First-principles data

r2SCAN+rVV10 run on BaSnSb (space group P4/nmm) finished: absorption cross section per unit volume of a small sphere in water from 400 to 700 nm = 21 μm²/μm³, absorption cross section per unit volume of a small sphere in water from 700 to 1350 nm = 9.1 μm²/μm³
DFT-r2SCAN run on Pa2MoSi2 (space group P4/mbm) finished: absorption cross section per unit volume of a small sphere in water from 400 to 700 nm = 12 μm²/μm³, absorption cross section per unit volume of a small sphere in water from 700 to 1350 nm = 4.2 μm²/μm³